First-principles data

Calculations on gaseous Rh(OMe)3⁻ (doublet, anion of: trimethoxorhodium) with ωB97X-D3(BJ) yield a shortest center-to-ligand Rh-O distance of 1.942 angstrom, a longest Rh–O distance from the central atom to a ligand of 1.980 angstrom, a θ_min(O–Rh–O) of 97 degrees and a max. bond angle O-Rh-O of 167 degrees.
With r²SCAN+rVV10, we obtain for the ligand transfer F* + Hhfac → hfac* + HF, which hands hfac to a top La atom (originally bonded to 9 F) on (0001) LaF3 surface (surface unit cell of 1.33 nm²) (remark: this method missed its lab check on barriers; the barrier may be largely the molecule's release from another site; the saddle may be that of another motion) an activation energy E_a, referenced to the adsorbed state of 0.82 eV, a relative energy of the transition state, with the separated reactants as zero of -0.42 eV and a reverse activation barrier relative to the adsorbed products of 0.01 eV.
With ωB97M-V/C-PCM//B3LYP-D4, we obtain for OH⁻-induced Ge–O bond breaking in the oxidized-SiGe model compound Ge(OH)3-OSi(OH)3 in water (associative pathway, 3 additional explicit waters, etchant concentration 1 mol/L) (remark: this method missed its lab check; the change with temperature is unreliable) a base-10 logarithm of the per-bond Eyring rate in s⁻¹ at 80 °C and an etchant concentration of 1 mol L⁻¹ of 8.3.
Calculations on a Zr vacancy defect in m-ZrO2 (total magnetic moment 1 μB for q = -3 and 0 μB for q = -4) with r2SCAN (remark: one charge is never the lowest (negative U); the host also self-traps holes; such energies were too low in their lab check) yield a vertical photoionization energy for hole emission from charge state -3 of 2.54 eV.
With scalar-relativistic r²SCAN, we obtain for the Lu + W system (two neutral atoms in free space) (best candidate found for the electronic ground state) an energy of the highest occupied orbital at an internuclear distance of 1.5 Å of -3.16 eV, an energy of the highest occupied orbital at an internuclear distance of 1.6 Å of -2.88 eV, an energy of the highest occupied orbital at an internuclear distance of 1.8 Å of -3.77 eV, an energy of the highest occupied orbital at an internuclear distance of 2 Å of -3.66 eV and an energy of the highest occupied orbital at an internuclear distance of 2.2 Å of -3.36 eV.
Calculations on an O atom (bonded to 1 In, 2 Ga and 1 Zn; to 1 In and 2 Ga without the defect; 3.02 Å from the defect) at interstitial H (charge -1; as H on metal; nearest metals Zn at 1.7 Å, In at 1.9 Å, Ga at 2.9 Å, Zn at 3.4 Å and Zn at 3.5 Å) in a-InGaZnO (In:Ga:Zn = 1:1:2) with LAK on r²SCAN geometries (remark: such values missed their lab check; a learned potential made the glass; usually not the lowest form at this charge) yield a ¹⁷O quadrupole coupling constant (C_Q) of 3.11 MHz.
Calculations on an O atom (bonded to H and O, and to Si of the surface; donating an H bond to O) of intact adsorbed H2O2 on dried amorphous SiO2, with strained, exposed Si and 1.4 free OH per nm² (coverage 0.69 per nm²) with r²SCAN ΔSCF on r²SCAN+rVV10 geometries (remark: not checked against measurements; one small patch, and a learned potential made the glass; the surface is metastable, as it has a lower form) yield an initial-state part of the O 1s shift (relative to O bonded to H and O in gaseous H2O2) of 2.54 eV.
With PW6B95-D3(BJ)//ωB97X-D3(BJ), we obtain for the gas-phase reaction Si(CH3)3(NHSi(CH3)3) + SiH(OSiH3)3 → SiH(CH3)3 + Si(CH3)3(NHSi(OSiH3)3) (second reactant: a molecular model of a hydride; surface modeled: silica) (remark: not checked against measurements) a singlet TS enthalpy relative to isolated reactants (T = 298 K) of 112.0 kJ/mol.
With ωB97M-V//r²SCAN+rVV10, we obtain for the reaction MoO2Cl* + H2 → MoHO2* + HCl on AlN(0001), with NH2 on three in four of the top Al atoms and NH3 on the rest, carrying the product of N-H* + MoO2Cl2 → N-MoO2Cl* + HCl (1.00 nm² cell) (remark: not checked against measurements; the polar slab has an unscreened field; the precursor's own reaction is doubtful; the reference surface relaxed to a lower form) an activation energy E_a referenced to the adsorbed state of 1.79 eV, a transition-state level, with the zero of energy at the separated reactants of 1.68 eV, a ΔE_r for non-interacting reactants going to non-interacting products of 1.60 eV and a ΔE, separated reactants → separated products, annealed surface of 1.36 eV.
With PBE0-D3(BJ), we obtain for the gas-phase reaction Ti(C5Me5)I3 → Ti(C5Me5)I2 + I (remark: the functionals disagree widely) an enthalpy of bond dissociation at 298 K of 219.6 kJ/mol and an entropy of reaction at 298 K and 1 bar of 156 J/(mol K).
Calculations on a Fe interstitial in corundum (Al2O3) (charge -1, spin 1/2, about C1 symmetry, nucleus: Fe with 3 O at 1.86 to 2.08 Å and 3 Al at 2.14 to 2.26 Å, part of the defect and with the most spin) with PBEsol on HSE06 geometries (remark: transition-metal guests' couplings missed their lab check; this charge is never the stable one; the orbital term is left out, and may be large) yield a ⁵⁷Fe Fermi contact coupling of -22.8 MHz and an anisotropic ⁵⁷Fe hyperfine coupling constant b (A∥ = a + 2b) of -17.8 MHz.
Calculations on an O atom (bonded to 2 Ga and 1 Zn; 2.79 Å from the defect) at an O vacancy holding two H (charge 0; as two H on metals; the missing O was bonded to 1 In, 1 Ga and 2 Zn; nearest metals Ga at 1.9 Å, Zn at 2.2 Å, In at 2.4 Å, Zn at 2.5 Å and Ga at 3.5 Å) in amorphous InGaZnO4 quenched at 3 K/ps with r2SCAN (remark: not checked against measurements; a learned potential made the glass; with the core hole its sign may differ) yield an O 1s binding energy shift in the initial-state approximation, relative to the O mean in the pristine film of 0.17 eV and an initial-state O 1s core-level shift (CLS) from the same atom's binding energy in the pristine structure of 0.00 eV.
With ωB97M-V//r²SCAN+rVV10, we obtain for the etch step (*N)2(*NH)Si(NH2) + HF(g) → (*N)2SiF(NH2)···*NH2 (HF adding across the Si-N back bond (to *NH), with a neighbouring group of the surface as the proton's relay) on Si3N4(0001) (β phase) covered by NH2 at 6.0 per nm² and NH at 6.0 per nm² (surface unit cell of 1.50 nm²) (remark: r2SCAN+rVV10 missed its lab check on barriers) an activation energy E_a, referenced to the adsorbed state of 1.29 eV, a relative energy of the transition state, with the separated reactants as zero of 0.62 eV and an E_a,rev of 0.27 eV.
Calculations on D023 Al3Zr (I4/mmm) (D023 structure) with r²SCAN + spin-orbit coupling (remark: not checked against measurements) yield a Fermi surface area (both spin channels included) of 15.9 Å⁻², a Fermi velocity averaged over the Fermi surface of 7.78 ×10⁵ m/s and an electronic density of states at the Fermi energy, N(E_F) of 0.238 states/(eV atom).
Calculations on In on Ga's site in zinc-blende GaSb (F-43m) (neutral, 1e20 defects/cm³) with HSE06 (partly with r²SCAN force constants) + T-matrix and Boltzmann transport (remark: the same calculation in r2SCAN missed its lab check) yield a LTC at 300 K with a 20 nm boundary MFP of 4.24 W/m·K, a LTC at 300 K with a 100 nm boundary MFP of 9.22 W/m·K and a LTC at 300 K with a 1000 nm boundary MFP of 18.6 W/m·K.
Calculations on atomically adsorbed hydrogen on I-covered CoSi2(111) (Si-terminated, initial I coverage 6.3 per nm²) (1.12 nm² surface supercell) with RPBE//rev-vdW-DF2 (remark: the same calculation in rev-vdW-DF2 missed its lab check on clean surfaces; the layer rearranges into a lower form than its reference) yield a formation energy w.r.t. H2 gas of -0.13 eV and a coverage-induced change in adsorption energy from the clean surface (positive if weaker) of 0.14 eV.